{"formula": "Ge2Te", "sg": "Cmcm", "case": "(010)-oriented surface", "xc": "r2SCAN+rVV10", "surface energy [J/m²]": 0.19}
{"formula": "LiFeAlH6", "sg": "R3", "case": "(01-15)-oriented surface, NM calculation", "xc": "r²SCAN", "surface energy [J/m²]": 0.63}
{"formula": "Ca3SeF4", "sg": "R-3m", "case": "(10-14)-oriented surface", "xc": "r²SCAN", "surface energy [J/m²]": 0.41}
{"formula": "Ni2VGe", "sg": "P63/mmc", "case": "(11-20) surface", "xc": "r²SCAN", "surface energy [J/m²]": 1.93}
{"formula": "LiBa3RuNb4O15", "sg": "Pmc2_1", "case": "(010)-oriented surface", "xc": "r²SCAN", "surface energy [J/m²]": 0.95}
{"formula": "MnTh2N3", "sg": "Immm", "case": "(110)-oriented surface", "xc": "GGA-PBEsol", "surface energy [J/m²]": 1.63}
{"formula": "MoMn2Co3B3", "sg": "Pmma", "case": "(311)-oriented surface", "xc": "r²SCAN", "surface energy [J/m²]": 2.74}
{"formula": "Sr2Os2O7", "sg": "Fd-3m", "case": "(110)-oriented surface", "xc": "r²SCAN", "surface energy [J/m²]": 1.10}
{"formula": "Sc4MgMn", "sg": "F-43m", "case": "(311)-oriented surface, NM calculation", "xc": "GGA-PBEsol", "surface energy [J/m²]": 1.16}
{"formula": "MgOs2O6", "sg": "P321", "case": "(02-21) surface", "xc": "r²SCAN", "surface energy [J/m²]": 1.71}
{"formula": "Co3Cu5", "sg": "R-3m", "case": "(0001)-oriented surface", "xc": "GGA-PBEsol", "surface energy [J/m²]": 1.81}
{"formula": "Re3Se4F", "sg": "C2/m", "case": "(100) surface", "xc": "r2SCAN+rVV10", "surface energy [J/m²]": 0.42}
{"formula": "K2MgPb", "sg": "Cmcm", "case": "(310)-oriented surface", "xc": "r²SCAN", "surface energy [J/m²]": 0.34}
{"formula": "Cu3FeIn2Te6", "sg": "P-4m2", "case": "(116)-oriented surface", "xc": "r2SCAN+rVV10", "surface energy [J/m²]": 0.47}
{"formula": "manganese bismuth", "sg": "P4/nmm", "case": "(102)-oriented surface", "xc": "r2SCAN+rVV10", "remark": "perhaps lowered by a distortion", "surface energy [J/m²]": 0.27}
{"formula": "gallium(III) oxide", "sg": "Pbcn", "case": "(210)-oriented surface", "xc": "r²SCAN", "surface energy [J/m²]": 1.17}
{"formula": "DyPtAu", "sg": "P-62m", "case": "(20-21) surface", "xc": "r²SCAN", "surface energy [J/m²]": 1.23}
{"formula": "ScHgAl", "sg": "F-43m", "case": "(211) surface", "xc": "r²SCAN", "remark": "may be polar", "surface energy [J/m²]": 1.38}
{"formula": "Mo2B2O9", "sg": "Pm", "case": "(120)-oriented surface", "xc": "r²SCAN", "remark": "perhaps lowered by a distortion", "surface energy [J/m²]": 0.50}
{"formula": "Mn2O(PO4)", "sg": "C2/c", "case": "(021) surface", "xc": "r²SCAN", "surface energy [J/m²]": 0.92}
{"formula": "La3MnFe2C6", "sg": "Amm2", "case": "(102) surface", "xc": "r²SCAN", "surface energy [J/m²]": 1.31}
{"formula": "Al4Ge3SiSe4", "sg": "P3m1", "case": "(11-20) surface", "xc": "r2SCAN+rVV10", "surface energy [J/m²]": 0.95}
{"formula": "FeBi3", "sg": "Pnma", "case": "(001) surface", "xc": "r2SCAN+rVV10", "surface energy [J/m²]": 0.31}
{"formula": "silicon dioxide", "sg": "I-42d", "case": "(110)-oriented surface", "xc": "r²SCAN", "surface energy [J/m²]": 1.07, "expt.": "SiO2 (phase not stated): mean surface energy 0.307 J/m² (silica)"}